DFT results

Q: What does DFT-PBEsol give for a foreign Si atom on the (111) crystal face of cobalt (space group Fm-3m, no. 225) (unreconstructed stepped (332) surface, 11.3 Å wide terraces, close-packed B steps with triangular microfacets, decorated with one Si adatom every 7.3 Å along the edge)?
A: The height above the unrelaxed step edge is -0.21 Å, the offset from the unrelaxed step edge towards the lower terrace is 1.96 Å and the shortest Si-Co distance is 2.28 Å.

Task: estimate the DFT-PBEsol result for atomic silicon adsorbed on the (111) surface of copper (space group Fm-3m, no. 225) (A step (close-packed, square microfacet) on (557), unreconstructed, 12.4-Å-wide terraces, 1 Si/7.6 Å of step, hcp threefold hollow at the step, Si–Cu coordination 1 (terrace) + 2 (step edge)).
Answer: height above the unrelaxed step edge 1.56 Å, offset from the unrelaxed step edge towards the lower terrace -0.85 Å and shortest Si-Cu distance 2.23 Å

Q: What does DFT-PBEsol give for atomic hydrogen adsorbed on the (111) surface of iridium (space group Fm-3m, no. 225) (H in an hcp site at the close-packed B-type step (triangular microfacet) of unreconstructed vicinal (332), coordinated to 1 step-edge Ir and 2 terrace Ir, terrace width 12.5 Å, one H per 8.1 Å of step)?
A: The height above the unrelaxed step edge is 1.03 Å, the offset from the unrelaxed step edge towards the lower terrace is -1.59 Å and the shortest H-Ir distance is 1.84 Å.